Task: estimate the r2SCAN+rVV10 result for an F atom (bonded to Mo, and to Hf of the surface; accepting an H bond from O; F-Mo 2.12 Å, F-surface Hf 2.16 Å; one of 2 alike) of intact adsorbed MoF6 on hydroxylated monoclinic HfO2(-111), with 2.3 terminal OH, 2.3 bridging OH and 2.3 H2O per nm² (coverage 0.76 per nm²) (remark: a bond of the surface opens).
Answer: hydrogen-bond distance to the H of the donor O–H group 2.13 Å and height above the topmost non-hydrogen atom of the adsorbate-free surface -0.1 Å